First-principles data

Task: estimate the DD-r²SCANH result for Mg2CdZn3Te6 [P1].
Answer: calculated largest gap near EF 2.717 eV and calculated E_LUMO − E_HOMO 2.717 eV

Task: estimate the r²SCAN+rVV10 result for Ni substituting for Pd (10-fold site) in ScPdSn [P-62c] (1 in 12).
Answer: D(E) averaged from about 0.4 eV below to about 0.4 eV above EF 0.362 states/eV per atom

Q: What does mBEEF give for a Na atom occupying a Hf lattice site (Na_Hf) in Hf2Si (dihafnium silicide) [I4/mcm] (site fraction 1/16)?
A: The D(E) averaged from about 0.4 eV below to about 0.4 eV above EF is 0.601 states/eV per atom.

Q: What does GGA-PBEsol give for CaO8Ti2W [C2/m] (remark: doubtful)?
A: The conduction-band effective mass is 1.35 m0.